{"compound": "N8 O6 P6 Sr3", "space_group": "P-3, #147", "method": "r2SCAN", "magnetic moment [μB/atom]": 0.00}
{"compound": "Nd2NiAs2", "space_group": "P-4m2", "method": "PBE", "remark": "4f moments left out", "magnetic moment [μB/atom]": 0.00}
{"compound": "SmF3", "space_group": "Pnma", "method": "r2SCAN", "remark": "4f moments left out", "magnetic moment [μB/atom]": 0.00}
{"compound": "nickel digermanide", "space_group": "Fm-3m, #225", "method": "r2SCAN+rVV10", "magnetic moment [μB/atom]": 0.00}